DFT results

Compound	Symmetry	System	Method	Remark	net magnetic moment μ [Bohr magnetons per atom]
Na2MnTeO6	R3	spins alternating (10-11) planes	PBEsol	-	0.00
NbCoCu4	F-43m	at the lattice parameters of NbIrCu4	MS1	-	0.19
C4H12Cl2CoN20	P4nc	-	PBEsol	-	0.03
Co7Ge	Fm-3m	-	optB86b-vdW	-	1.21
TiMnTe4	C2/m	-	optB88-vdW	-	0.54
MnIr3	Pm-3m	-	PBEsol+SOC	-	0.50
EuTaO4	C2/c	-	PBEsol	-	1.00
Fe5CoRh2	I4/mmm	-0.75% (001) biaxial strain	HISS	-	2.41
Mn2Ag3Al	P4mm	-	PBEsol	-	1.12
SmCoSi	P4/nmm	-	r2SCAN	-	2.03
Mn2IrRh2PtAl2	P-4m2	P-4m2 order with 67% unlike pairs	PBEsol	-	1.11
Cr4ZnGa	P4/nmm	-	PBEsol	not the ground state; doubtful	0.01
Mn3Al2Si	Cmmm	-	rVV10	-	1.02
BaRhWO6	P312	-	r2SCAN	-	0.11
SiMnSe4	C2/m	-	HSE12s	-	0.50
PtCo4Ni3	P3m1	-	r2SCAN	-	1.23